PET-MAD-S 1.6 (machine-learned potential) gives Cd4SSeTe2 (Pm) (+1% uniaxial strain along [010]) a mean atomic volume of 31 Å3/atom.

vdW-DF-cx gives Nb$_2$NiPtSi$_2$ (R-3m) (on the lattice of Nb2CoNiSi2) a density of states N(E) averaged over approximately E$_F$ ± 0.2 eV of 0.717 states/eV per atom.

LDA predicts that HfSiV$_2$ (Fm-3m) (+3% uniaxial strain along [001], other dimensions held) (remark: doubtful) has a density of states N(E) averaged over approximately E$_F$ ± 0.2 eV of 1.043 states/eV per atom and an average Fermi velocity of 1.833 10⁵ m/s.

LDA predicts that Ni$_3$PbS$_4$ (Pmmm) has a density of states N(E) averaged over approximately E$_F$ ± 0.2 eV of 0.474 states/eV per atom.

PBEsol predicts that orthorhombic N$_2$SiZn (Pna2$_1$) (+2% biaxial strain in the (010) plane) has a computed direct band gap of 3.159 eV.

PBE gives CuPt-ordered Ga2PAs (R3m) a mean atomic volume of 22 Å3/atom.

r2SCAN gives InAl3O6 (R3) an electron effective mass m* of 0.39 m₀.

LDA gives O$_6$Sc$_2$SrTi (R32) an electron effective mass m* of 1.06 m₀.

PET-OMat-S (machine-learned potential) gives C$_2$SiZr (P6$_3$mc) a lowest ω$_{opt}$(Γ) (< 0 if imaginary) of 62.47 cm⁻¹.

SevenNet-0 (machine-learned potential) predicts that AuCdP$_3$ (C2/m) (-2% biaxial strain in the (010) plane) has a mean atomic volume of 20 Å3/atom.

PET-OMAD-S (machine-learned potential) gives CdZnO2 (P3m1) (-2.25% biaxial strain in the (0001) plane, other dimensions held) a strain energy per atom of 10.82 meV/atom and a mean in-plane normal stress in the tension-positive convention of -5.804 GPa.

PBE+U predicts that Al$_3$GdPd (Cmmm) has a mean atomic volume of 20 Å3/atom.